At the PBE0-D3(BJ)/SMD//B3LYP-D4 level, the aqueous cleavage of the Si-N bond of Si(NH2)2-NH in the ring Si(NH2)2NH(SiH2NH)2 (a cluster model of silicon nitride) by HF with H3O⁺ (reactants plus 3 explicit H2O, preformed etchant complex conc. 1 M, associative mechanism) (remark: this method missed its lab check; probably overstates the barrier, as another protonated group would leave first; another path, with a much lower barrier, may be taken instead; ωB97M-V's Si-N barriers are far below those from measured etch rates) shows an activation free energy at 25 °C (largest rise from the reactants or any earlier minimum) of 25.4 kJ mol⁻¹ and a common logarithm of the transition-state theory (TST) rate per bond per second with 1 molar pre-associated etchant at 25 °C of 8.3.

According to PBEsol on HSE06 geometries, the model's 41 O atoms bonded to two Hf and two Zr in the orthorhombic Hf0.5Zr0.5O2 in a stack of Hf$_{0.5}$Zr$_{0.5}$O$_{2}$ (orthorhombic, (100) orientation) on Al$_{2}$O$_{3}$ (amorphous) (remark: atoms' shifts narrowly missed their lab check; one small model of the interface; the alloy is an ordered stand-in) has a mean initial-state O 1s binding-energy shift (relative to the mean line inside the orthorhombic Hf0.5Zr0.5O2) of 0.18 eV, a lowest initial-state O 1s binding-energy shift (relative to the mean line inside the orthorhombic Hf0.5Zr0.5O2) of -0.16 eV and a highest initial-state O 1s binding-energy shift (relative to the mean line inside the orthorhombic Hf0.5Zr0.5O2) of 0.48 eV.

According to harmonic transition-state theory on r2SCAN+rVV10//rev-vdW-DF2, cleavage of H from the cyclic adsorbate cyclo[C(CH(CH$_{3}$)$_{2}$)CHCHC(CH$_{3}$)(O)CHCH]*, leaving cyclo[C(CH(CH$_{3}$)$_{2}$)CHCC(CH$_{3}$)(O)CHCH]* and H*, on Ru(10$\bar{1}$5) (remark: the same calculation in rev-vdW-DF2 missed its lab check on barriers) has a base-10 logarithm of the forward reaction rate constant in s⁻¹ at 200 °C of 7.8, a base-10 logarithm of the forward reaction rate constant in s⁻¹ at 300 °C of 8.6, a base-10 logarithm of the forward reaction rate constant in s⁻¹ at 400 °C of 9.2 and a log10(k$_{rev}$/s⁻¹) at 300 °C, per site at unit coverages of 5.7.

At the r2SCAN+rVV10 level, the reaction O-GaEt2* + NH3 → O-GaEt(NH2)* + C2H6 (co-reactant's ligand exchange; following O-H* + GaEt3 → O-GaEt2* + C2H6; the grafted Ga is bonded to one O and one OH of the surface) on α-cristobalite SiO$_{2}$(101) surface with a single-silanol density of 4.9 nm⁻² (A = 1.63 nm² per surface cell) (remark: not checked against measurements) shows an E$_{ads}$ before reaction (negative = bound) of -1.01 eV, a reaction energy from separated reactants to separated products of -0.36 eV, a reaction energy at the most stable site found, from separated reactants to separated products of -0.85 eV, a reaction energy ΔE, separated reactants → adsorbed products (before desorption) of -0.70 eV and a desorption energy of the gaseous product of 0.33 eV.

At the r2SCAN on r2SCAN+rVV10 geometries level, reacted SiMe2(NMe2)2 (turned into C6H19N2Si (with H from the slab, with no bond to the surface)) on surface-hydroxylated anatase TiO$_{2}$(001) (4.7 OH_t/nm²) (adsorbed at an areal density of 0.78/nm²) (remark: the real surface's full reconstruction is left out; other products may be lower) shows a change in vacuum level on adsorption (after minus before) of -1.62 eV.

According to LAK on r2SCAN geometries, an In atom (neighbours O at 2.14, 2.15, 2.17, 2.19, 2.22 and 2.39 Å; nearest metal Ga at 3.04 Å; 4.05 Å from the defect) at an O vacancy holding two H (charge +1; as H2; the missing O was bonded to 1 In and 2 Ga; nearest metals Ga at 2.1 Å, In at 2.5 Å, Ga at 2.6 Å, Ga at 2.9 Å and Ga at 3.4 Å) in amorphous In-Ga-Zn-O (In:Ga:Zn = 1:4:1) (remark: a learned potential made the glass; this form is never the stable one in HSE06) has a s-like net spin within the atom's PAW radius of 0.002 electrons, a spin-up minus spin-down p occupancy of the atom's PAW sphere of -0.001 electrons and an on-site d spin population (PAW sphere) of 0.000 electrons.

At the HSE06-D3(BJ)//r2SCAN+rVV10 level, the ligand transfer F* + AlCl(CH3)2 → Cl* + AlF(CH3)2, which hands Cl to a top Al atom (originally bonded to 3 O and 3 F; already with 2 Cl in place of as many F) on α-Al$_{2}$O$_{3}$(0001) slab with a fluorinated surface holding 15.3 F per nm² (surface area of 1.37 nm² per cell) (remark: r2SCAN+rVV10 missed its lab check on barriers; a lower path may exist; a surface atom is also pulled from its site; the product has a lower form) shows an effective barrier including desorption, defined as the largest rise from any state to a later state of 2.30 eV.

At the LAK + Boltzmann transport with a constant mean free path level, LaMgSi2 (I41/amd) (r2SCAN structure) (remark: the same calculation in r2SCAN missed its lab check; so anisotropic that a polycrystal's value can lie far from the mean) shows a Hall carrier concentration n$_{H}$ at 295 K (from the magnitude of the mean R$_{H}$) of 2.24 ×10²² cm⁻³ and a Hall mobility per nm of mean free path at 295 K of 0.842 cm²/Vs.

According to HSE, oxygen vacancy with 2 incorporated hydrogen atoms near the interface of amorphous Al$_{2}$O$_{3}$ on amorphous InGaZnO$_{4}$ (1.5 angstroms inside the InGaZnO$_{4}$ (amorphous) from interface 1) (remark: one site in one model; the glass itself may hold the carrier; the passivant doesn't stay bonded at the defect; includes a wider rearrangement of the stack; this method missed its lab check) has an E$_{t}$ − E$_{v}$ (+4/+2), a-InGaZnO$_{4}$ of 2.52 eV.

At the r2SCAN+rVV10 level, antipolar orthorhombic (Pbca) HfO2 with Mg on 3.12% of the cation sites and compensating vacancies on 1.56% of the O sites (clamped to the polar phase's (111) plane at +1% biaxial strain, in its own lowest orientation, one quasi-random Hf31MgO63 cell) shows a V per cation of 33.42 Å^3 and an in-plane film stress, averaged over the two in-plane directions (tensile > 0) of 5.3 GPa.

At the PBE0-D3(BJ)//ωB97X-D3(BJ) level, the encounter complex in the gas-phase silyl-transfer reaction between Al(CH$_{3}$)$_{2}$Cl and SiH$_{2}$Cl$_{2}$ yielding Al(SiHCl$_{2}$)(CH$_{3}$)$_{2}$ and HCl (spin singlet) (remark: not checked against measurements) shows a H(298 K) − ΣH(free reactants, 298 K) of -33.4 kJ mol⁻¹.

At the r²SCAN level, interstitial Ru in 3C-SiC (F-43m) shows a Bader charge of the Ru atom in charge state +2 of -0.24 e and a Bader charge of the Ru atom in charge state +1 of -0.28 e.